Calculations on a freestanding (110) thin film (t = 2.33 nm) of cubic OsAl (space group Pm-3m) (11 atomic layers thick, [1-10] transport direction, T = 300 K) with PBEsol + non-self-consistent spin-orbit coupling on rescaled r2SCAN geometries (remark: not checked against measurements) yield a ballistic conductance per unit width of 25.4 G₀/nm, an area-normalized ballistic conductance of 0.845 ×10¹⁵ S/m², a ratio of ballistic conductance per cross-sectional area to that of the bulk of 0.676 and a (σ/τ)/(σ/τ)_bulk at equal constant τ of 0.519.
Calculations on a freestanding (10-10) thin film (t = 1.8 nm) of trigonal Ni2Al3 (space group P-3m1) (thickness 16 atomic layers, two Al-terminated surfaces, T = 300 K, I ∥ [1-210]) with RPBE on rescaled r2SCAN geometries (remark: not checked against measurements) yield a ballistic-limit G/W (chemical potential shift Δμ = -0.2 eV) of 12.1 G₀/nm, a ballistic-limit G/W (chemical potential shift Δμ = -0.1 eV) of 11.2 G₀/nm, a ballistic-limit G/W (chemical potential shift Δμ = +0.1 eV) of 12.3 G₀/nm and a ballistic-limit G/W (chemical potential shift Δμ = +0.2 eV) of 12.6 G₀/nm.